DFT-PBEsol predicts that La₂MgCd [P4/mmm, tetragonal] has a bulk modulus B of 42 GPa.

GFN1-xTB (tight binding) gives Sn₄SiGe₅ [R3m, rhombohedral] a mean atomic volume of 27.2 Å³/atom.